Computed values

Ga3GeNi4 [#146], V_Ge^0, 32-atom cell, μi = μi(pure element) | r²SCAN-L (remark: doubtful: it includes the strain energy of another functional's geometry) | formation energy: 1.36 eV
(010)-oriented Ag2Al4Cu surface [#44], 5.8 Å thick film | EAM (force field) (remark: doubtful: the cell's symmetry or starting geometry may have kept it from a lower structure) | surface energy: 1.07 J/m²
La2O6W [#14] | HISS | calculated widest gap near the Fermi level: 5.568 eV | calculated gap between filled and empty levels: 5.568 eV | shear modulus (Hill average): 34.84 GPa | Young's modulus (Hill average): 87.54 GPa | Poisson's ratio (Hill average): 0.256
In2NbO8P [#38] | hybrid DFT (HSE06) | volume: 13.5 Å³ per atom
La3NPBi [P21/m], (010) surface, 4.3 Å film | r²SCAN+SOC | ionization potential: 2.99 eV
CsGaHg2Se4, (001)-oriented slab, approximately 9 Å thick, indexed in the ordered unit cell, with Cu on the outermost Hg sites | hybrid DFT (HSE06) (remark: doubtful: a missing or small moment may come from starting with too little spin, or none) | largest spin moment on one atom: 0.000 μB
ScOF [Pnma], S substituting for O, 1 in 16 | r²SCAN+rVV10 (remark: doubtful: the cell isn't fully relaxed) | substitution energy: 4.88 eV
(110)-oriented Pt3Ru4 surface [#139], 9.5 Å thick film | hybrid DFT (HSE06) | work function: 5.18 eV
(11-20)-oriented LiO2Ta surface [#194], 5.8 Å thick film | SevenNet-0 (machine-learned potential) | surface energy: 1.49 J/m²
Mo2Ti [#139], Hf_Ti, 1 out of 9 | MACE-MPA-0 (machine-learned potential) | substitution energy: 0.15 eV
As3B7P2Sb2 [#160], C_B (next to 1 As and 3 P), 1 out of 28 | hybrid DFT (HSE06) | calculated gap between filled and empty levels: 0.000 eV
BaZnIn6 [P4/mmm] | r²SCAN+D3(BJ)-ATM | density of states within about 0.4 eV of the Fermi level: 0.282 states/eV per atom
AsGa2InN2 [#156] | HSE12s | calculated gap between filled and empty levels: 0.024 eV
dhcp FeH, Co_Fe (site 1 of 2), doped with 25% cobalt | TM | density of states within about 0.4 eV of the Fermi level: 0.479 states/eV per atom | spin polarisation near the Fermi level: -48.71 % | net spin moment of the cell: 8.023 μB | largest spin moment on one atom: 2.408 μB
HfMgPtZn [#216] | DFT (r2SCAN) | density of states within about 0.4 eV of the Fermi level: 0.380 states/eV per atom
Sc2V3O8 [C2/m], (100) surface, 14.9 Å film | hybrid DFT (HSE06) | calculated band gap: 1.45 eV
orthorhombic S2Si, Bi_S, 1 out of 32 | HSE06+D3 | lattice constant a: 5.556 Å | lattice constant b: 10.27 Å | lattice constant c: 5.559 Å | mean distance from the doped site to its 2 nearest neighbours: 2.633 Å | change in volume per atom: 1.874 %
ZrInN2 [P4/nmm] | hybrid DFT (HSE06) | density of states within about 0.4 eV of the Fermi level: 0.138 states/eV per atom
I2PdSe [#2] | DFT (r2SCAN) | calculated smallest direct gap: 0.552 eV
MnSe4Sn [#12], free-standing 2D crystal, layer number N = 1 | rVV10 | cleavage energy: 0.41 J/m²
CaMgAu2 [R-3m] | DFT (PBEsol) (remark: without LO-TO splitting) | highest zone-center phonon frequency: 259 cm⁻¹
(010)-oriented FePd5 surface [#65], 5.7 Å thick film | DFT (PBEsol) | surface energy: 1.82 J/m²
Ga5Ni [#140], Co_Ni, 1 out of 4 | vdW-DF3-opt2 (remark: doubtful) | density of states within about 0.4 eV of the Fermi level: 0.321 states/eV per atom
kononovite (FMgNaO4S), V_S^0, 32-atom cell, μi = μi(pure element) | DFT (LDA) (remark: doubtful: it includes the strain energy of another functional's geometry) | formation energy: 14.31 eV
Ba2CuO3 [Immm], Mo substituting for Cu, 1 in 5 | r²SCAN+SOC (remark: doubtful: it includes the strain energy of another functional's geometry) | substitution energy: -1.85 eV
W7Ni6 [R-3m], (10-11) surface, 4.1 Å film | DFT (r2SCAN) | surface energy: 3.21 J/m²
MoPt2S4SeTe [#1] | r²SCAN+rVV10 (remark: doubtful: the gap is so narrow that the bands may be inverted) | hole mass (harmonic mean over directions): 0.821 m_e
Co2Ni5Pd2, (100)-oriented slab, approximately 10 Å thick, indexed in the ordered unit cell, with Pt on the outermost Co sites | BEEF-vdW | net magnetic moment: 0.71 μB per atom
SrNi4Sn2 [I4/mcm], (101) surface, 8.2 Å film | DFT (r2SCAN) | surface energy: 1.22 J/m²
(100)-oriented Bi4SeY5 surface [#87], 4.8 Å thick film | hybrid DFT (HSE06) | density of states within about 0.2 eV of the Fermi level: 0.458 states/eV per atom
La2Cu4AlSn3 [P-4m2], neutral Al-on-La antisite, 30-atom cell, from the pure elements | DFT (r2SCAN) | formation energy: 4.02 eV
(010)-oriented As2In5NP2 surface [#8], 8.2 Å thick film | DFT (r2SCAN) | mean distance to the nearest neighbour: 2.388 Å | distance between the film's outermost nuclei: 6.945 Å | shortest distance between two atoms: 2.084 Å